Calculated properties

| compound | space group | case | functional | remark | surface energy per unit area [J/m2] |
|---|---|---|---|---|---|
| SnGeTe2 | Pm | (111) surface | r²SCAN+rVV10 | - | 0.37 |
| CaAl3 | Pm-3m | (210) surface | r2SCAN meta-GGA | perhaps lowered by a distortion | 0.65 |
| CaCu2TiO4(001) surface | P2/c | - | r2SCAN meta-GGA | - | 0.53 |
| SnIrCl5(001) surface | P21 | - | r2SCAN meta-GGA | - | 0.03 |